Simulation summary

r2SCAN+D3(BJ) run on SrZrF6 in Cmme finished: computed band-gap energy = 7.20 eV
HSE run on monoclinic Zr3Nb3C4 in C2, no. 5 finished: computed band-gap energy = 0.00 eV
r²SCAN run on tetragonal hafnium germanate (HfGeO4) in I-4m2, no. 119 finished: computed band-gap energy = 3.63 eV
HSE06+D3(BJ) run on trigonal NbWSSe3 in P3m1, no. 156, biaxial ε∥ = +0.8%, (0001) plane finished: computed band-gap energy = 0.00 eV
HSE run on Cs2PbF2At2 in I4/mmm, at 1.5 GPa finished: computed band-gap energy = 3.42 eV
HSE run on trigonal SrFe2Sb2 in P-3m1, no. 164, lattice fixed to that of SrMn2Sb2 (remark: doubtful: it relaxed to a cell whose proportions differ from the given one's by over 8%) finished: computed band-gap energy = 0.00 eV
r2SCAN0 run on InGaS2 in Pmn21, -0.8% uniaxial strain along [010] finished: computed band-gap energy = 3.73 eV
r2SCAN+D3(BJ) run on SiSSe in Cmmm (remark: doubtful: two programs disagree under rev-vdW-DF2) finished: computed band-gap energy = 2.46 eV
GW (G0W0 from HSE06) run on orthorhombic sodium cyanide (NaCN) in Pnma, no. 62 finished: computed band-gap energy = 10.62 eV
SCAN run on cubic KVBr6 in F-43m, no. 216 finished: computed band-gap energy = 0.46 eV
DFT-LDA run on rhombohedral ordered InTe0.5Se0.25S0.25 in R3m, no. 160 finished: computed band-gap energy = 0.00 eV
HSE run on hexagonal SnBeSeTe in P63mc, no. 186 finished: computed band-gap energy = 0.74 eV
evGW0@r2SCAN run on In5AlP4As2 in P3m1, +0.8% biaxial strain in the (0001) plane finished: computed band-gap energy = 1.23 eV
HSE run on trigonal MgLuNi2P2 in P-3m1, no. 164, lattice fixed to that of MgLaNi2P2 finished: computed band-gap energy = 0.00 eV
PBE0-1/3 run on tetragonal Al3BN2P2 in P-4m2, no. 115, at p = 8 GPa finished: computed band-gap energy = 2.23 eV
r²SCAN run on rhombohedral W2Nb5 in R-3m, no. 166 finished: computed band-gap energy = 0.00 eV
HSE run on tetragonal LiCuInAlTe4 in I-4, no. 82, +3% strain applied along the [110] axis finished: computed band-gap energy = 2.05 eV
HSE12s run on rhombohedral LaLuFe2O6 in R32, no. 155 finished: computed band-gap energy = 3.15 eV
DD-r2SCANH run on rhombohedral CaIn2PbCl6 in R3, no. 146 finished: computed band-gap energy = 5.34 eV
DFT-LDA run on Hf3Au6Zn2Ga in Immm, on the lattice of Hf3Rh6Zn2Ga finished: computed band-gap energy = 0.00 eV
DFT-LDA run on monoclinic As3PSe6 in Pm, no. 6 finished: computed band-gap energy = 0.15 eV
WC run on orthorhombic ordered Hg0.25Cd0.75Se0.5Te0.5 in Cmm2, no. 35 (remark: doubtful: the gap is so narrow that the bands may be crossed or inverted) finished: computed band-gap energy = 0.02 eV
GGA-PBEsol run on FrBaF3 in Pm-3m finished: computed band-gap energy = 4.92 eV
vdW-DF2 run on tetragonal ordered K0.5Rb0.5SrBi in P4mm, no. 99 finished: computed band-gap energy = 0.47 eV
HSE run on CdHg3S4 in P-43m, on the lattice of MgHg3S4 finished: computed band-gap energy = 0.84 eV
B3PW91 run on trigonal ScAgTe2 in P3m1, no. 156 finished: computed band-gap energy = 1.66 eV
GGA-PBEsol run on tetragonal zinc orthostannate (Zn2SnO4) in I41/amd, no. 141, at p = 9 GPa finished: computed band-gap energy = 0.97 eV
HSEsol run on monoclinic H2Pb2Se2BrCl in Cm, no. 8 finished: computed band-gap energy = 2.37 eV
HSE run on monoclinic Pb6SSe5 in C2/m, no. 12, biaxial ε∥ = +1%, (100) plane finished: computed band-gap energy = 0.72 eV
HSE run on hexagonal Mg4Nb2O9 in P63/m, no. 176 finished: computed band-gap energy = 5.55 eV
GW (G0W0 from r2SCAN) run on AlSb in F-43m finished: computed band-gap energy = 1.92 eV; vs observed: band gap = 1.6 eV (300 K)
HSE run on Ge11Sn5 in P3m1 finished: computed band-gap energy = 0.00 eV